RhIn3 in P42/mnm, biaxial ε∥ = +1.5%, (110) plane by DFT (PBEsol) => density of electronic states g(E) within roughly 0.4 eV on either side of the Fermi level 0.346 states/eV per atom, energy relative to the unstrained structure 4.832 meV/atom, mean in-plane normal stress in the tension-positive convention 2.313 GPa
RuSe4 in C2/m by rev-vdW-DF2 => density of electronic states g(E) within roughly 0.2 eV on either side of the Fermi level 0.317 states/eV per atom
MnGa2PO8 in Cmmm by DFT (PBEsol) (remark: without LO-TO splitting) => ω_max(Γ) 818 cm⁻¹
Zr2Si in I4/mcm, -2.4% axial strain in the [110] direction by vdW-DF-C09 => density of electronic states g(E) within roughly 0.2 eV on either side of the Fermi level 0.575 states/eV per atom
BaAu2SiS3Se in P1, P1 order with 40% unlike pairs by r2SCAN meta-GGA => relative energy vs. the P1 ordering with 50% heteroatomic pairs -0.947 meV/atom
PuF3 in P63/mmc by PBEsol+U+SOC => net spin moment 1.15 μ_B/atom
IrAlF6 in R-3 by SevenNet-0 (machine-learned potential) => modulus of rigidity (Hill average) 29.93 GPa, VRH Young's modulus 67.60 GPa, C11 63.40 GPa, C12 -9.70 GPa, C13 29.10 GPa, C33 82.76 GPa
C4H4Cl2 in P-1, at 3 gigapascals by rVV10 => V/N 11.0 Å³ per atom
NbMoRuPt in F-43m, on the lattice of NbMoRuNi by DFT (PBEsol) => mean nearest-neighbour distance 2.639 Å, ⟨d⟩ from the Pt site to its 8 NNs 2.639 Å
Li14Mn2O9 in P-3, biaxial ε∥ = +3%, (0001) plane by SCAN+rVV10 => net spin moment 0.40 μ_B/atom
Cd3Zn2Te4Se in Cm by vdW-DF => harmonic average of the effective mass of holes over crystal directions 0.173 m0
Zr2PdSi2 in Immm, at 6 gigapascals by r2SCAN+rVV10 => density of electronic states g(E) within roughly 0.2 eV on either side of the Fermi level 0.546 states/eV per atom
Mg2Pb3S3Se2 in Imm2 by HLE16 => electron effective mass m* 0.43 m0
GaAlNBi in P3m1, in the GaAlNSb lattice by HSE06 hybrid DFT => density of electronic states g(E) within roughly 0.2 eV on either side of the Fermi level 0.266 states/eV per atom, ⟨vF⟩ 6.651 10⁵ m/s
MnAu9Cu2 in P4/mmm, at 10 GPa by DFT (PBEsol) => V/N 15.4 Å³ per atom
La2Al2Pb3Ge in P3m1 by WC => density of electronic states g(E) within roughly 0.2 eV on either side of the Fermi level 0.540 states/eV per atom